Simulation summary

When low quartz (silica) is calculated with GGA-PBE, the ΔE relative to P6222 is -3.42 meV/atom.
We ran PBE+D3 on trigonal tin dioxide (SnO2) (P3_121) and found that its ΔE relative to P6222 is -104.4 meV/atom.
We ran revPBE on trigonal titanium dioxide (TiO2) (P3_221) and found that its ΔE relative to P6222 is 0.00 meV/atom.
We ran PBEsol+SOC on WSi2 (P6/mmm) (remark: doubtful: it includes the strain energy of another functional's geometry) and found that its ΔE relative to P6222 is 609.5 meV/atom.
We ran GGA-PBE on tetragonal germanium dioxide (GeO2) (I4_1/amd) and found that its ΔE relative to P6222 is -3.35 meV/atom.
We ran DFT-LDA on tetragonal carbon dioxide (CO2) (P4_2/mnm) and found that its ΔE relative to P6222 is 765.4 meV/atom.
We ran MACE-MPA-0 (machine-learned potential) on C40 TaSi2 (P6422) and found that its ΔE relative to P6222 is 0.00 meV/atom.